Simulation summary

At the MACE-MPA-0 (machine-learned potential) level, Cd4Sn3S2Te5 (Cm, no. 8) shows a ΔHf of -0.4 eV/atom.

At the SevenNet-0 (machine-learned potential) level, Y2ScNi9 (R-3m, no. 166) shows a ΔHf of -0.4 eV/atom.

According to hybrid DFT (HSE06), MoAu7 (P-6m2) has a ΔHf of 0.3 eV/atom.

At the MACE-MPA-0 (machine-learned potential) level, Ta5Mo2 (C2/m, no. 12) shows a ΔHf of -0.1 eV/atom.

At the optB88-vdW level, CuCdAlSe3 (Cm, no. 8) (remark: doubtful: it includes the strain energy of another functional's geometry) shows a ΔHf of -0.6 eV/atom.

According to hybrid DFT (HSE06), Co6Zn3Al2Ga (Cmmm, no. 65) has a ΔHf of 0.0 eV/atom.

At the PET-OMat-S (machine-learned potential) level, Zr2FeGaC (P4/mmm, no. 123) (remark: not the ground state) shows a ΔHf of -0.5 eV/atom.

At the hybrid DFT (HSE06) level, BaAg2GeS3Se (P2_1, no. 4) shows a ΔHf of -0.9 eV/atom.